Simulation summary

Compound & Symmetry & System & Method & Remark & Result \\
\hline
monoclinic HfO$_2$ & - & In-on-Hf substitution (InHf), charge +1, spin 1, about C1 symmetry, nucleus: O with 3 Hf at 2.10 to 2.15 Å and 1 O at 2.32 Å, 5.04 Å from the atom with the most spin & PBEsol on HSE06 geometries & a lower, rearranged state exists & Fermi contact hyperfine coupling a$_{iso}$ of ¹⁷O -15.6 MHz; ¹⁷O dipolar hyperfine coupling T (A∥ = a$_{iso}$ + 2T) -24.2 MHz; ¹⁷O quadrupole coupling constant -4.61 MHz; ∫(ρ↑ − ρ↓) dV over the atom's Voronoi cell 0.314 electrons \\
alpha-quartz SiO2 & P3221 & Al on Si's site, charge +1, spin 1, about C2 symmetry, nucleus: O with 1 Si at 1.69 Å and 1 Al at 1.80 Å, with the most spin, mean of 2 alike & r2SCAN on HSE06 geometries & HSE06, which gave the structure, may spread the hole too far; in a test radical the isotropic part was over 25% off the all-electron value & Fermi contact hyperfine coupling a$_{iso}$ of ¹⁷O -32.6 MHz; ¹⁷O dipolar hyperfine coupling T (A∥ = a$_{iso}$ + 2T) -43.6 MHz \\